DFT results

GeIKO₆ (P312), uniaxial strain ε = -1.2% along [11̄00] by r²SCAN => avg. transverse strain ε_T 0.393 %
B2AsSb (P-4m2), -2.25% uniaxial strain along [001] by r²SCAN => avg. transverse strain ε_T 0.517 %
B₃N₂P (I4̄m2), uniaxial strain ε = -2.4% along [110] by r²SCAN => avg. transverse strain ε_T 0.453 %
delafossite ScCuO2 (R-3m), -1.2% uniaxial strain along [0001] by r²SCAN => avg. transverse strain ε_T 0.441 %
4H-GaSe, uniaxial strain ε = -1% along [112̄0] by r²SCAN+D3(BJ) => avg. transverse strain ε_T 0.224 %
hcp Ti, uniaxial strain ε = -2% along [0001] by PBEsol => avg. transverse strain ε_T 0.622 %
Al₂BP₃ (P3m1), uniaxial strain ε = +2% along [0001] by r²SCAN => avg. transverse strain ε_T -0.426 %
InGaZnO4 (R3m), +1.5% uniaxial strain along [1-100] by r²SCAN => avg. transverse strain ε_T -0.519 %
chalcopyrite AgAlS₂, uniaxial strain ε = +1% along [001] by r²SCAN => avg. transverse strain ε_T -0.401 %
ordered Mg₀.₅Zn₀.₅O (R3̄m), uniaxial strain ε = -0.8% along [0001] by r²SCAN => avg. transverse strain ε_T 0.192 %
BaB2GeO6 (R-3), -0.75% uniaxial strain along [0001] by r²SCAN => avg. transverse strain ε_T 0.178 %
10H-CSi (P3m1), uniaxial strain ε = -0.5% along [0001] by r²SCAN => avg. transverse strain ε_T 0.041 %
Hf₂Se₄TaTe₂ (P3m1), uniaxial strain ε = -0.5% along [11̄00] by r²SCAN+D3(BJ) => avg. transverse strain ε_T 0.102 %
hexagonal CdTe, uniaxial strain ε = +1% along [0001] by HSE06 => avg. transverse strain ε_T -0.277 %
BeCl₃Rb (Cmc2₁), uniaxial strain ε = +0.8% along [001] by r²SCAN => avg. transverse strain ε_T -0.281 %
ordered AlAs₀.₅Sb₀.₅ (R3m), uniaxial strain ε = -0.5% along [112̄0] by r²SCAN => avg. transverse strain ε_T 0.119 %